r2SCAN with HSE06's shift predicts that amorphous zirconium hafnium lanthanum oxide (Zr0.57Hf0.28La0.15O1.925) (remark: a learned potential made the glass) has a computed E_g (Tauc) of 5.16 eV and an index of refraction at 633 nm of 2.138. r2SCAN with HSE06's shift gives amorphous Te-Sb-Si-Se (22 at.% Sb, 8 at.% Si and 7 at.% Se, balance Te) (remark: a learned potential made the glass; this method failed a lab check: Tauc gap, between like materials) a computed E_g (Tauc) of 0.797 eV. r2SCAN with HSE06's shift predicts that amorphous Hf53Si47 oxynitride with 22% N (remark: a learned potential made the glass) has a computed E_g (Tauc) of 4.28 eV and an index of refraction at 633 nm of 1.955. r2SCAN with HSE06's shift predicts that amorphous Ge23Te44Se33 (remark: a learned potential made the glass; this method failed a lab check: Tauc gap, between like materials) has a computed E_g (Tauc) of 0.774 eV. r2SCAN with HSE06's shift predicts that amorphous LaZrON (39.2 at.% La, 4.4 at.% Zr, 34.4 at.% O and 22 at.% N) (remark: a learned potential made the glass) has a computed E_g (Tauc) of 2.86 eV and an index of refraction at 633 nm of 2.401. r2SCAN with HSE06's shift predicts that amorphous niobium tungsten tellurium oxide (Nb0.17W0.12Te0.71O2.205) (remark: a learned potential made the glass) has a computed E_g (Tauc) of 3.55 eV and an index of refraction at 633 nm of 2.208. r2SCAN with HSE06's shift gives amorphous Si65Al21Zr14 oxynitride with 51% N (remark: a learned potential made the glass) a computed E_g (Tauc) of 3.86 eV and an index of refraction at 633 nm of 1.930. r2SCAN with HSE06's shift predicts that amorphous aluminum lutetium hafnium silicon oxide (Al0.52Lu0.21Hf0.18Si0.09O1.635) (remark: a learned potential made the glass) has a computed E_g (Tauc) of 5.82 eV and an index of refraction at 633 nm of 1.800.